LC-ωPBE-D3(BJ)/SMD//B3LYP-D4 with no outer waters predicts that the aqueous conversion of [TeO(C6H5O7)(OH)3]²⁻ (octahedral, singlet, ligand bound by 1 alcohol O and 1 carboxyl O, protonated at carboxyl O) to [TeO(C6H4O7)(OH)2]²⁻ (octahedral, singlet, ligand bound by 1 alcohol O and 2 carboxyl O) (balanced by liquid water; ligand, in any protonation state: citrate) (remark: not checked against measurements) has a standard Gibbs free energy change at 25 °C of 9.6 kJ/mol. HSE gives Ba on the Al site in ordered Ga0.5Al0.5Sb (space group P-4m2) (ordered alloy, elemental reference states for all atomic chemical potentials) (remark: not checked against measurements) a formation energy with the Fermi level at midgap of 1.16 eV, a favoured charge state with the Fermi energy at the middle of the band gap of -1 e, a defect formation energy of the +1 charge state for EF at the valence band edge of 0.98 eV, a defect formation energy of the 0 charge state for EF at the valence band edge of 1.33 eV and a defect formation energy of the -1 charge state for EF at the valence band edge of 1.71 eV. HSE gives Ta on Zr's site next to Y on Zr's site in monoclinic ZrO2 (space group P21/c) (charge +1, spin 1/2, about C1 symmetry, nucleus: O with 2 Zr at 2.17 to 2.19 Å and 1 Y at 2.36 Å, with the most spin) a p-orbital spin population in the atom's PAW sphere of 0.657 electrons. r²SCAN predicts that vanadium on the Ga site in ordered Ga0.125Al0.875N (space group Cm) (atomically ordered alloy) has a shortest V–N bond length, q = +2 of 1.84 Å, an off-center distance of the V dopant, charge state +2 of 0.02 Å, a shortest V–N bond length, q = +1 of 1.89 Å, an off-center distance of the V dopant, charge state +1 of 0.05 Å, a shortest V–N bond length, q = 0 of 1.97 Å and an off-center distance of the V dopant, charge state 0 of 0.06 Å. HSE06-D3(BJ)//r2SCAN+rVV10 gives the etch step Cl2(g) → Cl (on a further Ge) + Cl (on a further Si), with the surface's Ge-Si parted (the first reaction of Cl2 near the Si-Ge dimer bond of (*GeH)(*Si)2SiH) on Si0.5Ge0.5(100)(2×1) with two H per dimer (one on each atom) (at a site with one Si that starts bonded to H at 1.49, Si at 2.35, Si at 2.36 and Ge at 2.46 Å, 1.22 nm² cell) (remark: not checked against measurements; one random arrangement of the alloy) a reactant adsorption energy (negative if bound) of -0.26 eV and an energy change on forming the product from the separated reactants of -3.17 eV. optB86b-vdW on r2SCAN geometries predicts that Si vacancy (Vac_Si) diffusion in RuSi (space group Pm-3m) (self-diffusion, chemical potentials bounded by the elemental phases or spontaneous vacancy formation, competing compounds not considered) (remark: the same calculation in r2SCAN missed its lab check; diffusion in real samples may be far faster) has an activation energy for diffusion including vacancy formation in the ruthenium-rich limit of 1.76 eV and an activation energy for diffusion including vacancy formation in the silicon-rich limit of 2.36 eV. HSE gives a near-interface Si dangling bond backed by three O, SiO2 on Si(110) (4.3 Å into the amorphous SiO2 from interface 2, total charge 0, reaction: Si• + H2O → Si-OH + H) (remark: one path at one site in one model; an end point may not be fully relaxed; the path dips below its start; not checked against measurements) an initial-state energy on the reaction path, measured from the bare neutral dangling bond and isolated H2O of 0.10 eV. rev-vdW-DF2 predicts that Ni(EtCp) adsorbed on Ni/Si-terminated NiSi(111) precovered with 1.3 (EtCp) per nm² (supercell area of 1.54 nm²) has a closest Ni(ads)–Si(surf) contact of 2.28 Å, a shortest Ni(adsorbate)–Ni(surface) bond length of 2.67 Å, a r_max(C–C), adsorbate-internal bonds of 1.53 Å and a longest Ni-C bond length in the adsorbate of 2.20 Å. GGA-PBEsol gives the band of the Si-O stretch of OH bonded to Si (mixed with the motion of the slab's own bonds; the higher in wavenumber of 2 such; one mode per cell) at the reacting site before the step O-HfCl3* + H2O → O-HfCl2(OH)* + HCl (earlier: HfCl4 binds at O-H and loses Cl as HCl) on alpha-cristobalite SiO2 (101) surface carrying 4.9 × 10¹⁴ single silanols/cm² (1.6 nm² surface cell) (remark: such values missed their lab check in r2SCAN+rVV10) a harmonic vibrational frequency of 975 cm^-1. LAK on r2SCAN geometries gives an In atom (bonded to 5 O; to 6 O without the defect; 2.59 Å from the defect) at an O vacancy (charge 0; the missing O was bonded to 3 In and 1 Ga; nearest metals Ga at 1.6 Å, In at 2.1 Å, In at 2.6 Å, In at 2.6 Å and Ga at 3.6 Å) in amorphous indium-gallium oxide (1:1 In:Ga) (remark: such values missed their lab check, which had only other elements; a learned potential made the glass) a C_Q(¹¹⁵In) of 196 MHz. r2SCAN ΔSCF on r2SCAN+rVV10 geometries predicts that a surface Hf atom (bonded to 4 F and 4 O; 2.2 Å below the adsorbate-free surface's top heavy atom) beside intact adsorbed SiH3(NiPr2) on fluorinated monoclinic HfO2(-111), with 18.3 F per nm² (coverage 0.76 per nm²) (remark: its lab check passed, but had no case like this; the surface is metastable, as it has a lower form; a bond of the surface opens; less sure for a transition metal in a compound) has a Hf 4f7/2 core-level shift excluding final-state screening, relative to the same line of the substrate of 0.66 eV. PBEsol on r2SCAN geometries predicts that Sb at an Zr site in a-Ru50Zr50 (averaged over the different sites) (remark: the same calculation in r2SCAN missed its lab check; a learned potential made the glass; only 1 site gave a value; sites were chosen for an easy hop of the host's atom) has a vacancy-mechanism activation energy referenced to Zr self-diffusion, ΔEm − Eb with Eb positive for attraction of -0.30 eV. r²SCAN predicts that an In atom (bonded to 6 O; 3.14 Å from the defect) at interstitial H (charge +1; as a hydroxyl; nearest metals In at 2.5 Å, In at 2.6 Å, In at 2.7 Å, In at 2.8 Å and In at 3.0 Å) in a-In2O3 (remark: such values missed their lab check, which had only other elements; a learned potential made the glass) has a C_Q(¹¹⁵In) of 190 MHz and an asymmetry parameter of the nuclear quadrupole interaction of 0.82. r²SCAN gives Ni impurity in NbSi2 (space group P6222) (Δμi ≤ 0 and vacancy E_f ≥ 0 as the only bounds on the rich limits, no limits from other compounds) (remark: this method missed its lab check) an equilibrium Ea for Si-vacancy-assisted diffusion from the ground-state site, Nb-rich of 2.36 eV and an equilibrium activation energy for diffusion by the Si vacancy mechanism, relative to its most stable site (Si-rich limit) of 3.31 eV. B3LYP-D4/C-PCM gives the third activated complex of the reaction in which H3PO4 splits the silicon–oxygen bond of Si(OSiH3)(OH)2-OSiH3 (a cluster mimicking SiO2) in aqueous solution (4 further explicit waters, etchant at 1 mol/L, associative path; at this point: Si-O breaks) a Si–O distance to the leaving group of 2.246 Å and a magnitude of the imaginary frequency ν‡ of 91 cm^-1. r2SCAN-D4//ωB97X-D3(BJ) predicts that the gas-phase conversion of WOF3I to WOF2I2 via protonolysis by HI with release of HF (remark: the same calculation in ωB97M-V missed its lab check on transition metals' reaction enthalpies) has a 298 K reaction enthalpy of 32.7 kJ/mol. RPBE//rev-vdW-DF2 predicts that the reaction vtms* → Si(CH3)2(CHCH2)* + CH3* on Al/Cu-terminated θ-CuAl2(101) (vtms: vinyltrimethylsilane, SiC5H12) (remark: not checked against measurements) has a ΔrE for separately adsorbed species of 0.37 eV. HSE gives interstitial H in amorphous In-Si oxide (In:Si = 5:1) (155-atom sample no. 1) (remark: a learned potential made the glass; not checked against measurements; the RPA puts such levels lower in energy) a +1/-1 charge-state transition level measured downward from the CBM (each charge at its preferred site, non-hydride configurations excluded at -1) of -0.90 eV and a +1/-1 transition level depth below the conduction band edge, from the global-minimum site of each charge state of -0.67 eV. r²SCAN predicts that an O atom (bonded to 3 Ga at 1.88 to 1.89 Å) in amorphous In-Ga-Zn oxide (In:Ga:Zn = 2:3:1) (defect-free, quenched sample 3) (remark: such values missed their lab check; a learned potential made the glass) has a C_Q(¹⁷O) of 5.60 MHz and an asymmetry parameter of the nuclear quadrupole interaction of 0.30. r2SCAN+rVV10 gives a single Sn adatom on Ru(0001), with a full layer of H in fcc hollows (remark: this method missed its lab check on metal adatoms) an adatom adsorption energy, E_ads = E(slab+atom) − E(slab) − E(atom) of -3.593 eV. r²SCAN predicts that an O atom (bonded to 2 In and 2 Ga; to 2 In and 1 Ga without the defect; 3.94 Å from the defect) at an O vacancy holding one H (charge -1; as H on metal; the missing O was bonded to 2 In and 1 Ga; nearest metals Ga at 1.8 Å, In at 2.0 Å, In at 2.4 Å, In at 3.4 Å and In at 3.5 Å) in amorphous indium-gallium oxide (2:1 In:Ga) (remark: not checked against measurements; a learned potential made the glass; it may ionize in a larger cell; metals trap two of the electrons, and in HSE06 such forms are almost never as stable as charge +1; includes a lasting rearrangement of the glass; without the cell's charged background, about 0.2 eV higher per unit of positive charge; with the core hole its sign may differ) has an O 1s binding energy shift without final-state effects, relative to the O average in the defect-free film of 0.29 eV and an initial-state O 1s core-level binding energy shift relative to the same atom in the defect-free structure of 0.24 eV. r2SCAN+rVV10 on rescaled r2SCAN geometries gives phosphorus trapped by the gold vacancy in AuAl2 (space group Fm-3m) (remark: not checked against measurements; the lowest interstitial has a host atom off its site, which may take a high barrier to reach; in the undisturbed crystal it would dissolve less, bind to vacancies more strongly and perhaps move faster) a log10 of the vacancy concentration per host atom required to trap 50% of the P at 100 °C of -51.6, a log10 of the vacancy concentration per host atom required to trap 50% of the P at 400 °C of -28.5 and a log10 of the vacancy concentration per host atom required to trap 50% of the P at 800 °C of -17.7. RPBE-D3(0) on r2SCAN+rVV10 geometries gives one Cl atom on free-standing monolayer h-BN with a four-atom hole (one B and its three neighbours) (remark: barely checked against measurements) a binding energy at the most stable site (relative to the free atom, positive if bound) of 1.94 eV, a deepest-site energy with respect to half a Cl2 molecule of -0.64 eV and an energy of the deepest site relative to adsorption on the pristine sheet of -1.32 eV. r²SCAN predicts that an In atom (bonded to 5 O at 2.09 to 2.24 Å) in amorphous indium-zinc oxide (1:3 In:Zn) (defect-free, melt-quenched sample 7) (remark: such values missed their lab check, which had only other elements; a learned potential made the glass) has a C_Q(¹¹⁵In) of 351 MHz and an asymmetry parameter of the nuclear quadrupole interaction of 0.24. BEEF-vdW on rev-vdW-DF2 geometries predicts that an ordered monolayer of the thiol C11H25NS (R-SH → RS* + ½ H2, R = 11-aminoundecyl) on pristine (111) facet of Ni (packing density 4.81 molecules/nm², 1 per supercell) (remark: not checked against measurements) has a monolayer formation energy per molecule from the uncoated substrate and the vapor (negative values favorable) of -1.86 eV and a substrate work function before coating of 5.28 eV. ωB97M-V/SMD//B3LYP-D4 predicts that the third transition state in the aqueous cleavage of the Si-N bond of SiF3-N(SiH3)2 (a cluster model of silicon nitride) by water (1 further explicit water, in pure water, associative path; at this point: Si-N breaks) has a Si-N WBO (bond to leaving group) of 0.21, an IAO net charge q(Si) of the central atom of 2.05 e and an intrinsic atomic orbital (IAO) charge of the departing nitrogen of -1.14 e. r2SCAN+rVV10 gives ZrCl4 adsorbed on AlN(0001), with three F for every four top Al atoms (coverage 1.00 per nm², intact) (remark: the slab has an unscreened polarization field; a bond of the surface opens) a shortest bond length between an Cl atom of the adsorbate and an Al atom of the surface of 2.29 Å, a shortest bond length between an Zr atom of the adsorbate and an F atom of the surface of 2.13 Å and a maximum adsorption-induced Zr–Cl bond length change of 0.341 Å. r2SCAN + Kubo-Greenwood on PBEsol geometries predicts that Ti randomly substituted for Al in Al3Ti (space group I4/mmm) (D022 lattice, 4% of Al sites (3.1 per 100 sites overall), ferromagnetic start, static ions (no phonons), orientation-averaged) (remark: this functional tends to overestimate metals' moments; relaxed without spin) has a residual electrical resistivity of the up-spin subband alone (initial moments taken as spin up) of 140 micro-ohm cm and a ρ0↓ (↓ = spin antiparallel to the starting moments) of 140 micro-ohm cm. HSE06-D3(BJ)//r2SCAN+rVV10 gives the reaction YI2* + F* → Y vacancy + YFI2(g) at a top Y atom (originally bonded to 8 F) on YF3(010) slab (1.66 nm² supercell) (remark: not checked against measurements) an E_des of the etch product of 6.02 eV. DD-PBE0 on HSE06 geometries predicts that a vanadium interstitial defect neighboring an Au substitutional in Si (charge +2, spin 1, about C2v symmetry, nucleus: Si with 3 Si at 2.35 to 2.39 Å, 1 V at 2.45 Å and 1 Au at 2.48 Å, 2.45 Å from the atom with the most spin, mean of 2 alike) (remark: the isotropic part lacks core polarization) has an isotropic part of the ²⁹Si hyperfine tensor of 30.0 MHz and an axial spin-dipolar term b of the ²⁹Si A-tensor (A∥ = a_iso + 2b) of 5.56 MHz. r2SCAN+rVV10 predicts that a shorted Hf0.5Zr0.5O2-based FeCAP (Pca21 phase, (001) orientation) with CoSi2(001) electrodes terminated by silicon (8 cation planes thick, ordered alloy, fluorite-type CoSi2 strained to fit the film, abrupt single-domain model, polarization counted from cubic fluorite, with 1/2 O added for each outermost cation at its top interface, polarized away from the top interface, at the interface that the polarization points toward) (remark: not checked against measurements; the electrode is strained by up to 5.1%) has an areal number density of film Zr to electrode Si contacts of 15.1 per nm², a shortest contact distance between film Zr and electrode Si atoms of 2.86 Å and a mean contact distance between the film's zirconium and the electrode's silicon atoms of 2.95 Å. TASK predicts that an O vacancy with added N near the interface of amorphous Al2O3 on amorphous InGaZnO4 (0.4 Å into the amorphous Al2O3 from interface 2) (remark: one site in one model; the glass itself may hold the carrier; includes a wider rearrangement of the stack; an unsure charge correction; the same calculation in HSE06 missed its lab check) has a (+5/+4) charge transition level above the VBM of amorphous InGaZnO4 of 0.38 eV.